DFT (r2SCAN) run on La4Ti2W7O27 (P321), wavelength: 633, thickness: 10 finished: CIELAB yellow-blue coordinate b* = 53, chroma √(a*² + b*²) = 68, total solar absorptance of a smooth, flat surface = 40 %, difference in %R between polarizations (λ = 633 nm) = 11 points, average 400–700 nm optical absorption per particle volume for a small spherical nanoparticle in water = 19.4 μm² per μm³, average 700–1350 nm optical absorption per particle volume for a small spherical nanoparticle in water = 36.3 μm² per μm³
DFT (PBEsol) run on Au10Ga2Al33N35 (P3m1), wavelength: 555, thickness: 200 finished: CIELAB yellow-blue coordinate b* = -3, chroma √(a*² + b*²) = 4, total solar absorptance of a smooth, flat surface = 66 %, visible light transmission (VLT) at 200 nm film thickness = 6 %, energy width of the hyperbolic regime = 0.44 eV, difference in %R between polarizations (λ = 555 nm) = 0 points
DFT (r2SCAN) run on Ba5Sr2La6Mg16Au18Te13 (P4/mmm, tetragonal), wavelength: 633, thickness: 10 finished: CIELAB yellow-blue coordinate b* = 24, chroma √(a*² + b*²) = 24, total solar absorptance of a smooth, flat surface = 38 %, visible light transmission (VLT) at 10 nm film thickness = 56 %, energy width of the hyperbolic regime = 0.00 eV, difference in %R between polarizations (λ = 633 nm) = 4 points
DFT (r2SCAN) run on Pt3Te26 (C2/m, monoclinic), wavelength: 633, thickness: 10 finished: CIELAB yellow-blue coordinate b* = -1, chroma √(a*² + b*²) = 1, total solar absorptance of a smooth, flat surface = 42 %, visible light transmission (VLT) at 10 nm film thickness = 22 %, energy width of the hyperbolic regime = 0.00 eV, difference in %R between polarizations (λ = 633 nm) = 36 points
DFT (PBEsol) run on Pr2MgSn4 (Pnma, orthorhombic), wavelength: 633, thickness: 10 finished: CIELAB yellow-blue coordinate b* = 2, chroma √(a*² + b*²) = 2, total solar absorptance of a smooth, flat surface = 38 %, visible light transmission (VLT) at 10 nm film thickness = 19 %, energy width of the hyperbolic regime = 0.00 eV, difference in %R between polarizations (λ = 633 nm) = 5 points
DFT (PBEsol) run on LiPd2Al4 (R-3m, rhombohedral), wavelength: 800, thickness: 10 finished: CIELAB yellow-blue coordinate b* = -6, chroma √(a*² + b*²) = 30, total solar absorptance of a smooth, flat surface = 28 %, visible light transmission (VLT) at 10 nm film thickness = 58 %, energy width of the hyperbolic regime = 0.00 eV, difference in %R between polarizations (λ = 800 nm) = 2 points
DFT (PBEsol) run on U2Cr2C3 (C2/m, monoclinic), wavelength: 633, thickness: 10 finished: CIELAB yellow-blue coordinate b* = 3, chroma √(a*² + b*²) = 3, total solar absorptance of a smooth, flat surface = 40 %, visible light transmission (VLT) at 10 nm film thickness = 17 %, energy width of the hyperbolic regime = 0.00 eV, difference in %R between polarizations (λ = 633 nm) = 12 points
DFT (PBEsol) run on Mg2RhAg (Fm-3m, cubic), wavelength: 633, thickness: 10 finished: CIELAB yellow-blue coordinate b* = 6, chroma √(a*² + b*²) = 10, total solar absorptance of a smooth, flat surface = 31 %, visible light transmission (VLT) at 10 nm film thickness = 41 %, energy width of the hyperbolic regime = 0.00 eV, difference in %R between polarizations (λ = 633 nm) = 0 points
DFT (r2SCAN) run on BSb3N (P321, trigonal), wavelength: 633, thickness: 10 finished: CIELAB yellow-blue coordinate b* = 1, chroma √(a*² + b*²) = 2, total solar absorptance of a smooth, flat surface = 30 %, visible light transmission (VLT) at 10 nm film thickness = 21 %, energy width of the hyperbolic regime = 0.00 eV, difference in %R between polarizations (λ = 633 nm) = 6 points
DFT (r2SCAN) run on trititanium pentoxide (C2/m, monoclinic), wavelength: 555, thickness: 200 finished: CIELAB yellow-blue coordinate b* = -13, chroma √(a*² + b*²) = 14, total solar absorptance of a smooth, flat surface = 75 %, visible light transmission (VLT) at 200 nm film thickness = 49 %, energy width of the hyperbolic regime = 0.13 eV, difference in %R between polarizations (λ = 555 nm) = 7 points
DFT (r2SCAN) run on Ca7ZrIrZn (Cmcm, orthorhombic), wavelength: 633, thickness: 10 finished: CIELAB yellow-blue coordinate b* = 20, chroma √(a*² + b*²) = 21, total solar absorptance of a smooth, flat surface = 38 %, visible light transmission (VLT) at 10 nm film thickness = 57 %, energy width of the hyperbolic regime = 0.00 eV, difference in %R between polarizations (λ = 633 nm) = 5 points
DFT (r2SCAN) run on Ni2RhIr2 (C2/m, monoclinic), wavelength: 633, thickness: 10 finished: CIELAB yellow-blue coordinate b* = 3, chroma √(a*² + b*²) = 3, total solar absorptance of a smooth, flat surface = 22 %, visible light transmission (VLT) at 10 nm film thickness = 10 %, energy width of the hyperbolic regime = 0.00 eV, difference in %R between polarizations (λ = 633 nm) = 1 points
DFT (r2SCAN) run on Ba5Hg3 (P63/mcm), wavelength: 555, thickness: 10 finished: CIELAB yellow-blue coordinate b* = 14, chroma √(a*² + b*²) = 14, total solar absorptance of a smooth, flat surface = 42 %, visible light transmission (VLT) at 10 nm film thickness = 48 %, energy width of the hyperbolic regime = 0.00 eV, difference in %R between polarizations (λ = 555 nm) = 8 points
DFT (r2SCAN) run on MgSc4Ti11N17 (P1, triclinic), wavelength: 633, thickness: 10 finished: CIELAB yellow-blue coordinate b* = -6, chroma √(a*² + b*²) = 6, total solar absorptance of a smooth, flat surface = 54 %, visible light transmission (VLT) at 10 nm film thickness = 63 %, energy width of the hyperbolic regime = 0.00 eV, difference in %R between polarizations (λ = 633 nm) = 13 points
DFT (r2SCAN) run on Li2CrTi9N12 (Cmmm, orthorhombic), wavelength: 633, thickness: 10 finished: CIELAB yellow-blue coordinate b* = -7, chroma √(a*² + b*²) = 7, total solar absorptance of a smooth, flat surface = 54 %, visible light transmission (VLT) at 10 nm film thickness = 54 %, energy width of the hyperbolic regime = 0.00 eV, difference in %R between polarizations (λ = 633 nm) = 7 points
DFT (r2SCAN) run on CuNi8F24 (Pmmm, orthorhombic), wavelength: 555, thickness: 200 finished: CIELAB yellow-blue coordinate b* = -3, chroma √(a*² + b*²) = 23, total solar absorptance of a smooth, flat surface = 71 %, visible light transmission (VLT) at 200 nm film thickness = 10 %, energy width of the hyperbolic regime = 0.00 eV, difference in %R between polarizations (λ = 555 nm) = 6 points
DFT (r2SCAN) run on Re6RuOs (P-6m2, hexagonal), wavelength: 633, thickness: 10 finished: CIELAB yellow-blue coordinate b* = -1, chroma √(a*² + b*²) = 1, total solar absorptance of a smooth, flat surface = 36 %, visible light transmission (VLT) at 10 nm film thickness = 19 %, energy width of the hyperbolic regime = 0.00 eV, difference in %R between polarizations (λ = 633 nm) = 9 points
r2SCAN+rVV10 run on PbYMn2Te8 (Pmma, orthorhombic), wavelength: 633, thickness: 10 finished: CIELAB yellow-blue coordinate b* = -10, chroma √(a*² + b*²) = 12, total solar absorptance of a smooth, flat surface = 54 %, visible light transmission (VLT) at 10 nm film thickness = 57 %, energy width of the hyperbolic regime = 0.26 eV, difference in %R between polarizations (λ = 633 nm) = 24 points
DFT (PBEsol) run on TbAu3In2 (P63/mmc, hexagonal), wavelength: 633, thickness: 10 finished: CIELAB yellow-blue coordinate b* = -1, chroma √(a*² + b*²) = 2, total solar absorptance of a smooth, flat surface = 31 %, visible light transmission (VLT) at 10 nm film thickness = 16 %, energy width of the hyperbolic regime = 0.01 eV, difference in %R between polarizations (λ = 633 nm) = 4 points
r2SCAN+D4 run on ZrTe2S (P21/m, monoclinic) finished: CIELAB yellow-blue coordinate b* = 4, lowest plasma energy E_p over electric-field directions = 0.60 eV, second-highest principal plasma energy divided by the highest = 0.75, total solar absorptance of a smooth, flat surface = 62 %, plasmonic figure of merit −ε′/ε″ at 633 nm = 0.00, 633 nm reflectivity = 42 %
r2SCAN+D4 run on 1T-titanium diselenide (P-3m1, trigonal), wavelength: 700, thickness: 10 finished: CIELAB yellow-blue coordinate b* = 10, chroma √(a*² + b*²) = 18, total solar absorptance of a smooth, flat surface = 58 %, visible light transmission (VLT) at 10 nm film thickness = 55 %, energy width of the hyperbolic regime = 0.00 eV, difference in %R between polarizations (λ = 700 nm) = 32 points
DFT (PBEsol) run on Mg3Hf2N4 (R-3m, rhombohedral), wavelength: 633, thickness: 10 finished: CIELAB yellow-blue coordinate b* = -16, chroma √(a*² + b*²) = 17, total solar absorptance of a smooth, flat surface = 65 %, visible light transmission (VLT) at 10 nm film thickness = 75 %, energy width of the hyperbolic regime = 0.00 eV, difference in %R between polarizations (λ = 633 nm) = 14 points
DFT (r2SCAN) run on Pt3Te22 (Cm, monoclinic), wavelength: 633, thickness: 10 finished: CIELAB yellow-blue coordinate b* = 2, chroma √(a*² + b*²) = 2, total solar absorptance of a smooth, flat surface = 20 %, visible light transmission (VLT) at 10 nm film thickness = 28 %, energy width of the hyperbolic regime = 0.00 eV, difference in %R between polarizations (λ = 633 nm) = 20 points
DFT (r2SCAN) run on α-molybdenum monoboride, wavelength: 1240, thickness: 10 finished: CIELAB yellow-blue coordinate b* = 9, chroma √(a*² + b*²) = 9, total solar absorptance of a smooth, flat surface = 35 %, visible light transmission (VLT) at 10 nm film thickness = 18 %, energy width of the hyperbolic regime = 0.00 eV, difference in %R between polarizations (λ = 1240 nm) = 5 points
DFT (PBEsol) run on TiVSi4 (F222, orthorhombic), wavelength: 250, thickness: 10 finished: CIELAB yellow-blue coordinate b* = 3, chroma √(a*² + b*²) = 3, total solar absorptance of a smooth, flat surface = 48 %, visible light transmission (VLT) at 10 nm film thickness = 19 %, energy width of the hyperbolic regime = 0.00 eV, difference in %R between polarizations (λ = 250 nm) = 2 points
DFT (r2SCAN) run on BaLaThTe3 (P3m1, trigonal), wavelength: 633, thickness: 10 finished: CIELAB yellow-blue coordinate b* = 13, chroma √(a*² + b*²) = 13, total solar absorptance of a smooth, flat surface = 59 %, visible light transmission (VLT) at 10 nm film thickness = 66 %, energy width of the hyperbolic regime = 0.22 eV, difference in %R between polarizations (λ = 633 nm) = 1 points
DFT (r2SCAN) run on ScNiC2 (P4/nmm, tetragonal), wavelength: 633, thickness: 10 finished: CIELAB yellow-blue coordinate b* = 2, chroma √(a*² + b*²) = 3, total solar absorptance of a smooth, flat surface = 51 %, visible light transmission (VLT) at 10 nm film thickness = 30 %, energy width of the hyperbolic regime = 0.00 eV, difference in %R between polarizations (λ = 633 nm) = 30 points
DFT (r2SCAN) run on Cu3Ge15O26 (Pm, monoclinic), wavelength: 555, thickness: 200 finished: CIELAB yellow-blue coordinate b* = 0.0, chroma √(a*² + b*²) = 9, total solar absorptance of a smooth, flat surface = 75 %, visible light transmission (VLT) at 200 nm film thickness = 4 %, energy width of the hyperbolic regime = 0.02 eV, difference in %R between polarizations (λ = 555 nm) = 13 points
r2SCAN+rVV10 run on Ba8Pb3Bi4PtO24 (R-3, rhombohedral), wavelength: 555, thickness: 200 finished: CIELAB yellow-blue coordinate b* = 18, chroma √(a*² + b*²) = 19, total solar absorptance of a smooth, flat surface = 76 %, visible light transmission (VLT) at 200 nm film thickness = 0.00 %, energy width of the hyperbolic regime = 0.00 eV, difference in %R between polarizations (λ = 555 nm) = 0 points
DFT (PBEsol) run on Ho5In3Al (P63/mcm, hexagonal), wavelength: 633, thickness: 10 finished: CIELAB yellow-blue coordinate b* = 12, chroma √(a*² + b*²) = 13, total solar absorptance of a smooth, flat surface = 41 %, visible light transmission (VLT) at 10 nm film thickness = 39 %, energy width of the hyperbolic regime = 0.00 eV, difference in %R between polarizations (λ = 633 nm) = 12 points
DFT (r2SCAN) run on Ba4RuSi (P4/nmm), wavelength: 633, thickness: 10 finished: CIELAB yellow-blue coordinate b* = 9, chroma √(a*² + b*²) = 9, total solar absorptance of a smooth, flat surface = 53 %, visible light transmission (VLT) at 10 nm film thickness = 49 %, energy width of the hyperbolic regime = 0.00 eV, difference in %R between polarizations (λ = 633 nm) = 9 points
DFT (r2SCAN) run on Cs2Co3NbS4 (C222, orthorhombic), wavelength: 633, thickness: 10 finished: CIELAB yellow-blue coordinate b* = 3, chroma √(a*² + b*²) = 3, total solar absorptance of a smooth, flat surface = 69 %, visible light transmission (VLT) at 10 nm film thickness = 46 %, energy width of the hyperbolic regime = 0.00 eV, difference in %R between polarizations (λ = 633 nm) = 12 points